Calculated properties

Calculations on the reaction Ti(N(CH3)2)3(Cp)* → Ti(N(CH3)2)2(Cp)* + N(CH3)2* on Si-terminated C54-TiSi2(111) precovered with 4.4 I per nm² (1.82 nm² cell) with RPBE//rev-vdW-DF2 (remark: the layer rearranges into a higher form than its reference, and a lower one may exist) yield a transition-state energy referenced to the vapour-phase reactant of 2.64 eV.
With r2SCAN+rVV10, we obtain for tungsten diselenide in P6₃/mmc (2H polytype, in tension along [10-10], other stresses relaxed) a deformation energy ΔE at 15% strain in tension of 204.6 meV/atom, a deformation energy ΔE at 17.5% strain in tension of 265.2 meV/atom, a deformation energy ΔE at 20% strain in tension of 330.0 meV/atom, a deformation energy ΔE at 22.5% strain in tension of 398.0 meV/atom, a deformation energy ΔE at 25% strain in tension of 468.1 meV/atom and a deformation energy ΔE at 27.5% strain in tension of 539.2 meV/atom.
Calculations on the elementary step Mo((CH₃)₃CN)2(N(CH₃)₂)2(ads) → Mo((CH₃)₃CN)(N(CH₃)₂)2(ads) + (CH₃)₃CN(ads) on CH₃-precovered Mo(321) (5.4 CH₃ nm⁻²) (1.67 nm² cell) with harmonic transition-state theory on rev-vdW-DF2 (remark: this method missed its lab check on clean surfaces' barriers; the barrier may be far too high, as the path may not begin at the reactant's lowest pose; the layer rearranges into a higher form than its reference, and a lower one may exist; the search may have missed a lower arrangement of the layer; no saddle was found on the path; may be too fast, as any rise to the separated fragments isn't counted) yield a log10(s_r) at 300 °C, with s_r the reactive sticking coefficient without blocking by the layer of -4.0.
Calculations on gaseous Cr(CO)4(N2)⁺ (quartet, cation of: tetracarbonyl(dinitrogen)chromium) with ωB97X-D3(BJ) (remark: a ground state's spin is unsure) yield a zero-point vibrational energy (ZPVE) of 1.048 eV.
With r2SCAN-D4//ωB97X-D3(BJ), we obtain for the product complex for the gas-phase ligand-exchange reaction AlH₂F + SiH₄ → AlH₃ + SiH₃F (singlet) (remark: not checked against measurements) a 298 K enthalpy referenced to the isolated reactants of 23.5 kJ mol⁻¹.
With HSE06 on r2SCAN geometries, we obtain for an O atom (bonded to 1 In, 1 Ga and 1 Zn; 3.36 Å from the defect) at interstitial H (charge +1; as a hydroxyl; nearest metals Ga at 2.3 Å, In at 2.8 Å, Ga at 3.0 Å, Zn at 3.1 Å and Ga at 3.2 Å) in amorphous multicomponent oxide with In, Ga and Zn cations in a mole ratio of 1:4:1 (remark: such values missed their lab check; a learned potential made the glass; includes a lasting rearrangement of the glass) a ¹⁷O C_Q of 4.51 MHz.
With rev-vdW-DF2//r2SCAN+rVV10, we obtain for the reaction AsH3(g) → AsH2* + H* (dissociative adsorption) at the two atoms of one dimer (bare As and bare As) on clean AlAs(001)-c(4×4)β surface (the dimer is the middle one of its block, 1.28 nm² cell) (remark: r2SCAN+rVV10 missed its lab check on barriers; other bonds change too) a backward energy barrier of 0.38 eV.
With HSE06 on r2SCAN geometries, we obtain for Mn interstitial at the perfect 60° dislocation in silicon in Fd3̄m (Burgers vector 1/2⟨110⟩, line along ⟨110⟩, glide plane (111), core structure: glide set, with a 5/7 ring and its core atoms paired along the line, one defect per 15.4 Å of line) (remark: the same calculation in r2SCAN missed its lab check) an E_b to the dislocation (E_b > 0 attractive), E_F − E_VBM = 0.23 eV of 0.59 eV and an E_b to the dislocation (E_b > 0 attractive), E_F − E_VBM = 0.73 eV of 0.76 eV.
Calculations on the Zn vacancy in sphalerite (zinc sulphide) (net spin 1 μB at charge -1 and 0 μB at charge -2) with DFT-r2SCAN (remark: one charge is never the lowest (negative U); less sure for a partly filled level; such barriers missed their lab check, and real ones can be far lower) yield a Marcus barrier height for hole trapping at the defect with charge -2 of 0.37 eV.
With DFT-PBEsol, we obtain for the band of the Al-O stretch of O bonded to two Al and Ru (mixed with the Ru-O stretch of O bonded to two Al and Ru; one mode per cell) at the reacting site after the step O-H* + RuCp2 → O-Ru(C5H5)* + CpH on hydroxyl-terminated α-Al₂O₃(0001) (15.3 μ-OH/nm²) (1.4 nm² cell) (remark: such values missed their lab check in r2SCAN+rVV10; the product may have lower forms) a harmonic normal-mode frequency of 746 cm^-1.
Calculations on tetragonal (P42/nmc) Hf0.5Zr0.5O2 with Y on 6.25% of the cation sites and Ta on 6.25% of the cation sites (clamped to the polar phase's (001) plane at -2% biaxial strain, in its own lowest orientation, one quasi-random Hf14Zr14Y2Ta2O64 cell) with HSE06 on r2SCAN+rVV10 geometries (remark: not checked against measurements) yield a highest occupied energy level vs. that of the ferroelectric Pca2_1 film, aligned on the anions of -0.09 eV and an E_CBM − E_CBM(polar Pca21 film), aligned at the anions of 0.01 eV.
Calculations on one He atom in vitreous LaAlO₃ (at one cell's lowest site, centred 2.5 Å from the nearest atom of the undisturbed glass, closest contact He to O 2.53 Å) with r2SCAN on r2SCAN+rVV10 geometries (remark: not checked against measurements; a learned potential made the glass) yield a binding energy of the dissolved species in the host (free gas as zero, negative if bound) of 0.27 eV.
With DFT-r2SCAN, we obtain for an O atom (bonded to 1 In and 2 Ga; 3.02 Å from the defect) at an O vacancy (charge +2; the missing O was bonded to 2 In, 1 Ga and 1 Zn; nearest metals Zn at 2.0 Å, Ga at 2.5 Å, In at 2.6 Å, In at 2.7 Å and Ga at 2.8 Å) in amorphous multicomponent oxide with In, Ga and Zn cations in a mole ratio of 2:1:2 (remark: such values missed their lab check; a learned potential made the glass) a ¹⁷O C_Q of 5.32 MHz and a quadrupolar asymmetry of 0.32.
With ωB97M-V/SMD//B3LYP-D4 with 12 explicit outer waters plus a DLPNO-CCSD(T) correction found without them, we obtain for the aqueous equilibrium [Zr(OH)2(H2O)6]²⁺ + C3H4O4 ⇌ [Zr(C3H3O4)(OH)(H2O)4]²⁺ + 3 H2O (ligand, in any protonation state: malonate) (remark: not checked against measurements, and ωB97M-V/SMD's mean absolute error on binding constants is 2.5 log units) a log10(K_eq) at T = 25 °C of 3.7.
Calculations on interstitial Rh in TiTaN₂ (titanium tantalum nitride) in I4₁/amd (an ordered alloy) with DFT-r2SCAN (remark: not checked against measurements) yield a dissolution energy of Rh, referenced to bulk Rh of 7.44 eV.
With r2SCAN+rVV10, we obtain for a surface O atom (bonded to 3 Hf, and to Ti of the adsorbate; 1.2 Å below the adsorbate-free surface's top heavy atom) beside intact adsorbed TiF4 on hydroxylated monoclinic HfO₂(1̄11) surface (2.3 terminal OH/nm², 2.3 bridging OH/nm²) (coverage 0.76 per nm²) a shortest O–Hf bond of 2.24 Å, a longest O–Hf bond length of 2.27 Å and a substrate–adsorbate bond distance d(O–Ti) of 2.00 Å.
With rev-vdW-DF2, we obtain for the reaction Co(acac)2* → Co(CH3C(O)CHC(CH2)O)(acac)* + H* on Co/Si-terminated CoSi(100) precovered with 6.4 Cl per nm² (1.56 nm² cell, acac: acetylacetonate) (remark: this method missed its lab check on clean surfaces' barriers) an activation energy from the adsorbed reactant of 1.53 eV.
Calculations on a defect pair of a Be dopant on an Al site and the N vacancy in aluminum nitride (net spin 0 μB at charge 0 and 1 μB at charge -1) with DFT-HSE06 yield a mass-weighted displacement ΔQ between charge states 0 and -1 of 1.53 amu^½ Å and a largest atomic displacement between the 0 and -1 charge states of 0.15 Å.
With DFT-r2SCAN, we obtain for an In atom (bonded to 5 O at 2.07 to 2.24 Å) in amorphous In-Ga mixed oxide with a molar In-to-Ga ratio of 2:1 (defect-free, quenched sample 4) (remark: such values missed their lab check, which had only other elements; a learned potential made the glass) a nuclear quadrupole interaction constant C_Q(¹¹⁵In) of 278 MHz and a quadrupolar asymmetry of 0.27.
Calculations on a W dopant on a Hf site in HZO in Pc (polar orthorhombic phase, Hf and Zr in alternate (001) planes, charge -1, spin 3/2, about C1 symmetry, nucleus: Zr with 7 O at 2.05 to 2.24 Å, 3.41 Å from the atom with the most spin) with DD-PBE0 on HSE06 geometries (remark: hardly checked against measurements for such a metal; the isotropic part lacks core polarization) yield a ⁹¹Zr dipolar hyperfine term T (A∥ = a_iso + 2T) of 0.27 MHz.
With ωB97M-V//ωB97X-D3(BJ), we obtain for the entrance-channel complex of the gas-phase CuI + SiHCl₃ → Cu(SiCl₃) + HI silylation (singlet) (remark: not checked against measurements) a 298 K enthalpy referenced to the isolated reactants of -65.8 kJ mol⁻¹.
With collision-limit rate theory on PBE0-D3(BJ)//ωB97X-D3(BJ), we obtain for the gas-phase protolysis Co(tmeda)Cl2 + (CH3)2NNH2 → Co(CH3N(CH3)NH)(tmeda)Cl + HCl (tmeda: tetramethylethylenediamine) (remark: the same calculation in ωB97M-V missed its lab check on rates; no saddle was found, and the real rate may be far lower) a log10 k_∞ at 100 °C (upper limit, k_∞ in cm³ molecule⁻¹ s⁻¹) of -27.4, a log10 k_∞ at 200 °C (upper limit, k_∞ in cm³ molecule⁻¹ s⁻¹) of -24.0, a log10 k_∞ at 300 °C (upper limit, k_∞ in cm³ molecule⁻¹ s⁻¹) of -21.8 and a log10 k_∞ at 400 °C (upper limit, k_∞ in cm³ molecule⁻¹ s⁻¹) of -20.2.
Calculations on OH⁻-induced splitting of SiF₃-Ge(GeH₃)₃ (SiGe model cluster) at its Si–Ge bond under aqueous conditions (3 further explicit waters, etchant at 1 mol/L, associative path) with PBE0-D3(BJ)/SMD//B3LYP-D4 (remark: this method missed its lab check) yield a relative Gibbs energy of intermediate 4 with respect to the separated reactants, with the bond broken and a new group attached to the center, at 25 °C of -45.4 kJ mol⁻¹ and a ΔG of the product complex vs. separated reactants (25 °C) of -127.8 kJ mol⁻¹.
With DFT-r2SCAN, we obtain for C interstitial migration in Ta₄N₃ (tantalum nitride) in I4/mmm (on the way C takes a site of N and pushes that atom out, at the highest saddle for diffusion in three dimensions, C next to 4 Ta, host N displaced off the lattice sites) a ħω of C (softer of two modes perpendicular to the path, fixed host) of 47 meV and an upper local-mode energy ħω_⊥ of carbon transverse to the path (frozen host) of 137 meV.